First-principles data

## bare monoclinic HfO2(-111), surface Hf atom (bonded to 6 O, and to F of the adsorbate; 1.2 Å below the adsorbate-free surface's top heavy atom) beside intact adsorbed SF6, coverage 0.76 per nm²
r2SCAN ΔSCF on r2SCAN+rVV10 geometries results
remark: its lab check passed, but had no case like this; its calibration, in a metal, may not carry over; less sure for a transition metal in a compound
Hf 4f7/2 binding energy (referenced to the vacuum level of the adsorbate-free surface, calibrated to one measured line): 21.85 eV